cobalt grain boundary diffusion in fcc copper at the Σ9 (221)[1-10] symmetric tilt GB by DFT-PBEsol (remark: the same calculation in r2SCAN missed its lab check) → segregation energy relative to the most stable site in bulk Cu (negative = favourable) -0.01 eV